Calculated properties

- interstitial fluorine just below the Si/Ti-terminated (0001) surface of Ti5Si3, F: 2.1 at./nm², strongest-binding site 2.15–4.3 Å deep: rev-vdW-DF2 largest host-lattice atomic displacement u_max 0.05 Å, deformation energy E_def of the host lattice 0.09 eV
- zircon (ZrSiO4), F at the O position adjacent to an O vacancy defect, charge 0, spin 1/2, about Cs symmetry, nucleus: Zr with 6 O at 2.11 to 2.27 Å and 1 F at 2.28 Å, 3.07 Å from the atom with the most spin: PBEsol on HSE06 geometries (remark: hardly checked against measurements for such a metal; this charge is never the stable one; much of the isotropic part may be the PAW potential's error; the isotropic part is numerically unsure by about 3 MHz; the orbital term is left out, and may be large; the isotropic part lacks core polarization) ⁹¹Zr isotropic hyperfine coupling constant -45.1 MHz
- hexagonal La2O3 in P-3m1, Y on La's site next to interstitial H, in its lowest form at each charge: HSE06 (remark: it may have changed its form; not checked against measurements) strain-induced shift in formation energy under -2% in-plane biaxial strain on (001), q = +1, E_F = E_VBM 1 meV
- added Rh atom in a-Hf2Si2O5N2, q = +1, midgap Fermi level, mean over the most stable site in each supercell: DD-PBE0 on r²SCAN geometries (remark: not checked against measurements; a learned potential made the glass) E_sol vs. isolated Rh atom -2.82 eV
- a-In–Ga–Zn–O with cation ratio In:Ga:Zn = 2:3:1, O atom (of a hydroxyl; neighbours Ga at 1.90 Å (which has 5 O), In at 2.09 Å (6 O); H at 0.983 Å; 0.98 Å from the defect) at interstitial H (charge +1; as a hydroxyl; nearest metals Ga at 2.5 Å, Ga at 2.6 Å, Ga at 2.6 Å, Zn at 2.7 Å and In at 2.8 Å): LAK ΔSCF on r²SCAN geometries (remark: a learned potential made the glass; without the cell's charged background, about 0.2 eV higher per unit of positive charge) O 1s core-level binding energy shift relative to the O average in the defect-free film 1.03 eV
- wurtzite ZnO with Li on 4.17% of the cation sites and compensating vacancies on 2.08% of the O sites, stress-free, one quasi-random Zn46Li2O47 cell, lowest unconstrained path found for polarization reversal in 48 formula units: LDA (remark: not checked against measurements) ΔE_sw (switching barrier) 57.5 meV per formula unit
- clean Si(111)-(2×2) adatom reconstruction, reaction SiH2I2(g) → SiH2I* + I* (dissociative adsorption; SiH2I goes to the Si rest atom and I to the Si adatom) at an adatom and the nearest rest atom (bare Si and bare Si), 1.54 nm² surface cell: r²SCAN+rVV10 zero-point vibrational energy (ZPVE) correction to the barrier height, measured from the adsorbed state -0.01 eV, ZPE correction to the transition state energy, referenced to the separated reactants -0.01 eV, ΔE_ZPE of adsorption, prior to reaction 0.01 eV, ZPE(product) − ZPE(separated reactants) 0.03 eV
- monolayer of MoS2, then modified (S replaced by 2 O: 2.9 per nm²), recoil ejection of MoO from the surface, MoO launched outward along the surface normal with 9.188 eV, all its atoms at one velocity, 1 Mo-S and 3 Mo-O surface bonds, Mo 1.53 Å below the highest atom, 1.40 nm² cell at 0 K, single run, the outgoing fragment being the kicked atoms with any ligands still hanging on, minus any that broke away: r²SCAN molecular dynamics KE_⊥ of the departing fragment at 148.9 fs 1.36 eV, KE_⊥ of the departing fragment at 184.9 fs 0.69 eV, KE_⊥ of the departing fragment at 232.89 fs 0.89 eV, KE_⊥ of the departing fragment at 274.89 fs 0.50 eV
- sapphire (alumina), interstitial Fe atom, μ_tot(q = +2) = 0 μB, μ_tot(q = +1) = 1 μB, q = +1 in a metastable atomic configuration: HSE06 (remark: the spin is unsure; a lower electronic state was found; from an extrapolated curve; such barriers missed their lab check, and real ones can be far lower) classical electron trapping barrier from configuration-coordinate potential energy curves, defect charge +2 before capture 0.37 eV
- atomic N adsorbed on hydroxylated monoclinic ZrO2(-111), with 2.3 terminal OH, 2.3 bridging OH and 2.3 H2O per nm², surface coverage 0.75 /nm²: r²SCAN+rVV10 (remark: at best metastable, as a reacted form is lower in r2SCAN+rVV10; a bond of the surface opens) shortest bond from adsorbate N to surface Zr 2.15 Å, shortest bond from adsorbate N to surface O 1.32 Å, closest H···N hydrogen-bonding contact, surface O-H as donor 2.26 Å
- zinc-blende SiGe in F-43m, B on Ge's site next to a vacancy of Ge, an ordered alloy, net spin 1 μB at charge 0 and 0 μB at charge -1: DD-r²SCAN (remark: the same atoms are lower as another defect; the spin is unsure) ΔQ (0/-1) 4.39 amu^½ Å, maximum atomic displacement between charge states 0 and -1 0.42 Å
- interstitial Y solute atom in amorphous Si:H with c_H = 10 at.%, in charge state +1, mean value across supercells: r²SCAN+rVV10 on r²SCAN geometries (remark: not checked against measurements; a learned potential made the glass; a saddle is unconfirmed; the glass settles at the lowest site, which raises the barrier) ΔE‡ for 10 Å migration from the lowest-energy site 2.26 eV
- pristine W(110), ordered monolayer of C6H6O (R-OH → RO* + ½ H2, R = phenyl): BEEF-vdW on rev-vdW-DF2 geometries (remark: not checked against measurements; a small difference, which magnifies errors; at one density or more, a ring has leant over, and binds through its carbons) reaction energy per additional molecule as coverage goes from 3.54 to 4.04 nm⁻² (negative if favourable) -5.1 eV, reaction energy per additional molecule as coverage goes from 4.04 to 4.72 nm⁻² (negative if favourable) -0.2 eV
- cubic boron phosphide (BP) in F-43m, (111) face, 18.3 Å thick slab with B- and P-terminated faces, cleaved between planes 1.96 Å apart, relaxed in a (1×1) surface cell: r²SCAN (remark: may depend on the slab's thickness; on a k-mesh that may miss the band edges) theoretical electronic gap of the slab including its surface bands 0.00 eV
- HI on CO/Ir(111) at a precoverage of 7.8 CO/nm², surface cell area 1.03 nm²: rev-vdW-DF2 (remark: the layer rearranges into a higher form than its reference, and a lower one may exist; an adsorbed state may be short-lived) shortest I–Ir bond length between adsorbate and surface 2.78 Å, d_I–H of the adsorbed species 1.66 Å
- zircon-type hafnium silicate, Ti at the Hf position adjacent to an O vacancy defect, minimum-energy configuration at every charge state: HSE06 (remark: not checked against measurements) ε(+/0) − E_v 3.83 eV, pressure coefficient of the (+1/0) transition level relative to the valence band maximum -61 meV/GPa, pressure coefficient of the (+1/0) transition level relative to the conduction band, as depth below the CBM 86 meV/GPa
- migration of Ni along a Σ3 [1-10](112) symmetric tilt grain boundary in fcc-Al: PBEsol (remark: the same calculation in r2SCAN missed its lab check) energy of substitutional Ni relative to the lowest-energy Ni configuration there 0.24 eV, substitutional nickel–aluminum vacancy pair energy relative to the most stable nickel state there 0.55 eV, E(Ni interstitial or interstitialcy) − E(most stable Ni state there) 0.00 eV
- bare Cu(100), surface Cu atom (bonded to 8 Cu, and to Si of the adsorbate; level with the adsorbate-free surface's top heavy atom; one of 2 alike) beside the adsorbed product of the step SiH2Cl2 → SiH2Cl* + Cl*, coverage 0.99 per nm²: RPBE ΔSCF on r²SCAN+rVV10 geometries (remark: its lab check passed, but had no case like this; the product may have lower forms) E_B(Cu 2p3/2) (E_F = 0, calibrated to one experimental line) 932.85 eV, E_B(Cu 2p3/2) − E_B(substrate Cu 2p3/2) 0.04 eV
- β-Ga2O3 in C2/m, Ge on Ga's site next to Ti on Ga's site, charge +1, spin 1/2, on the Ga site with 4 O at a mean 1.84 Å and the Ga site with 6 O at a mean 2.00 Å, about C1 symmetry, nucleus: Ga with 6 O at 1.93 to 2.07 Å, 3.05 Å from the atom with the most spin: DD-PBE0 on HSE06 geometries (remark: rough, as it's sensitive to the k-mesh; the isotropic part lacks core polarization) ⁶⁹Ga isotropic hyperfine coupling 119 MHz, anisotropic part (A∥ − a_iso)/2 of the ⁶⁹Ga hyperfine interaction 1.43 MHz
- one cobalt atom adsorbed on a 1T-phase ZrS2 monolayer: transition-state theory on PBEsol with r²SCAN+rVV10's prefactor (remark: the same calculation in r2SCAN+rVV10 missed its lab check on barriers) hopping rate per path in the easiest direction at 25 °C 2.3e-09 s⁻¹, hopping rate per path in the easiest direction at 100 °C 4.6e-05 s⁻¹, hopping rate per path in the easiest direction at 250 °C 3.6 s⁻¹, hopping rate per path in the easiest direction at 400 °C 1800 s⁻¹
- a-Ga-Zn-O (cation ratio Ga:Zn = 1:5), O atom (bonded to 2 Ga and 2 Zn; to 2 Ga and 1 Zn without the defect; 2.41 Å from the defect) at an O vacancy with one H 2.5 Å away (charge -1; as H on metal; the missing O was bonded to 1 Ga and 3 Zn; the metals nearest to the vacant site are Ga at 1.6 Å, Zn at 1.6 Å, Zn at 1.7 Å, Zn at 2.5 Å and Ga at 3.2 Å): r²SCAN (remark: not checked against measurements; a learned potential made the glass; metals trap two of the electrons, and in HSE06 such forms are almost never as stable as charge +1; without the cell's charged background, about 0.2 eV higher per unit of positive charge; with the core hole its sign may differ) O 1s BE shift (initial state only) vs. mean O BE of the defect-free film 0.01 eV, O 1s binding energy shift without final-state effects, relative to the same atom in the absence of the defect 0.10 eV
- N diffusion along the coincidence interface between Cu (111) and Ti (0001), surface cell ratio 4:3, misorientation 30°, Ti strain ε1 = -0.6%, ε2 = -0.6%: PBEsol (remark: the same calculation in r2SCAN missed its lab check; an idealized interface; the defect probably lies lower away from the interface) interstitial nitrogen energy relative to the most stable nitrogen state there 0.00 eV
- rock-salt CaO with 4 Zn for Ca in 16 formula units, one quasi-random cell, stress-free, space group P1, pseudocubic axes a ≤ b ≤ c: PBEsol on r²SCAN+rVV10 geometries (remark: not checked against measurements; functionals give different space groups) mean Born effective charge Z*_aa of O -2.39 e, avg. O Born effective charge (BEC, bb component) -2.39 e, average Born effective charge of O along the c axis -2.36 e
- V_As defect in the interface region of HfO2 on GaAs(110), 3.1 Å into the GaAs from interface 1, the upper (110) face of GaAs against HfO2, site bonded to 4 Ga: HSE06 (remark: one site in one model; the defect moves or rebonds away from this site; this method missed its lab check) U_eff (q = 0) -0.41 eV, U_eff (q = -1) 0.99 eV
- cubic boron nitride, Si at the B position adjacent to a B vacancy defect, charge -1, spin 1/2, about Cs symmetry, nucleus: B with 4 N at 1.52 to 1.58 Å, 1.52 Å from the atom with the most spin, mean of 2 alike: DD-PBE0 on HSE06 geometries isotropic ¹¹B hyperfine coupling constant -20.0 MHz, ¹¹B anisotropic hyperfine constant b (A∥ = a + 2b) 3.06 MHz, e²qQ/h for ¹¹B 0.42 MHz, N↑ − N↓ in the atom's Voronoi cell -0.007 electrons
- slab model of the tetragonal ZrO2 (101) surface (P42/nmc, free-standing, 6 cation layers), indexed on a 3.6 × 3.6 × 5.2 Å cell, with 2 H2O taken up on each face, doped with 2 Y for Zr and 1 O vacancy per 45 Å² cell, dopants in the outermost cation layer: PBEsol on r²SCAN+rVV10 geometries (remark: the same calculation in r2SCAN+rVV10 missed its lab check) E_seg(Y) relative to the slab's central layers (negative means segregation is preferred) -0.555 eV per Y
- near-interface V_Si at the polar faces of 4H-SiC under nitrided SiO2, 3.2 Å into 4H-SiC from interface 1, Si face (0001) of 4H-SiC against nitrided SiO2: HSE06 (remark: one site in one model; shallow levels aren't counted; the defect moves or rebonds away from this site; its rebonding leaves an atom further out short of a bond; a broken-symmetry spin state) stable charge state q at E_F = E_V (4H-SiC) 2 e, thermodynamically stable charge state with the Fermi level at the 4H-SiC CBM -3 e
- a-In-Zn-O (cation ratio In:Zn = 1:2), In atom (bonded to 4 O; to 5 O without the defect; 1.85 Å from the defect) at an O vacancy with one H 2.6 Å away (charge -1; as H on metal; the missing O was bonded to 2 In and 1 Zn; the metals nearest to the vacant site are Zn at 1.7 Å, In at 1.7 Å, In at 1.9 Å, In at 3.2 Å and Zn at 3.7 Å): r²SCAN (remark: not checked against measurements; a learned potential made the glass; metals trap two of the electrons, and in HSE06 such forms are almost never as stable as charge +1; without the cell's charged background, about 0.2 eV higher per unit of positive charge; with the core hole its sign may differ) In 1s BE shift (initial state only) vs. mean In BE of the defect-free film 0.71 eV, In 1s binding energy shift without final-state effects, relative to the same atom in the absence of the defect 0.68 eV
- a-In–Ga–Zn–O with cation ratio In:Ga:Zn = 1:1:4, In atom (bonded to 5 O; 2.71 Å from the defect) at interstitial H (charge +1; as a hydroxyl; nearest metals Zn at 2.4 Å, Zn at 2.4 Å, Zn at 2.5 Å, Zn at 2.7 Å and In at 2.7 Å): r²SCAN (remark: such values missed their lab check, which had only other elements; a learned potential made the glass) indium-115 quadrupolar coupling C_Q -249 MHz, asymmetry parameter η of the electric field gradient tensor 0.72
- rutile tin dioxide in P42/mnm, C at the O position, q = -1, S = 1/2, no electron-phonon scattering, defect density 1e20 cm⁻³, orientational average: HSE06 (partly with r²SCAN force constants) + T-matrix and Boltzmann transport (remark: the same calculation in r2SCAN missed its lab check on dopants that give free carriers; the defect's scattering is probably a little low; leaves out scattering by the defect's spin or reorientation) lattice thermal conductivity at room temperature with defect scattering from force-constant changes only 43.3 W/m·K
- GaN (P63mc) with Ca on 6.25% of the Ga sites (2.7×10²¹ cm⁻³), periodic array of neutral dopants, at the undoped r2SCAN lattice, no spin-orbit coupling: TASK on r²SCAN geometries (remark: not checked against measurements; the valence band edge is ill-defined) theoretical mean energy of the minority-spin in-gap impurity band above the valence band maximum 0.32 eV, theoretical lower edge of the spin-down (minority) in-gap impurity band relative to E_V 0.10 eV, theoretical E_top − E_VBM of the minority-spin in-gap impurity band 0.49 eV, degree of filling of the minority-spin dopant band in the forbidden gap 50 %, Ca character of the minority-spin in-gap impurity band 10 %, contribution from the neighbours of Ca to the impurity band in the band gap (minority spin) 70 %
- α-cristobalite SiO2(101) with 4.9 single silanols per nm², W atom (in F4W; bonded to 4 F, and to 2 O of the surface) of the adsorbed product of the step O-H* + O-WF5* → (O)2WF4* + HF (earlier: WF6 binds at O-H and loses F as HF), coverage 0.61 per nm²: r²SCAN on r²SCAN+rVV10 geometries (remark: the product may have lower forms; less sure, as electrons probably drifted into a level that the hole pulls down) W Bader charge (core-hole state, incl. hole charge) 3.17 e, ΔN_Bader of the adsorbate (core-hole state minus ground state, overestimates charge transfer) 0.65